DFT results

- a-InGaZnO4 (cooling rate 3 K/ps), O atom (bonded to 2 In and 1 Zn; 3.70 Å from the defect) at an O vacancy (charge 0; the missing O was bonded to 2 In and 1 Ga; nearest metals Ga at 1.6 Å, In at 1.8 Å, In at 2.4 Å, Ga at 3.3 Å and Zn at 3.4 Å): LAK on r2SCAN geometries (remark: such values missed their lab check; a learned potential made the glass) ¹⁷O quadrupole coupling C_Q (eQV_zz/h) 4.34 MHz